## orthorhombic In4AlBP2Bi4 (space group C222), 2 + 2 superlattice
r2SCAN meta-GGA results
mean B–neighbor distance (4 nearest neighbors): 2.443 Å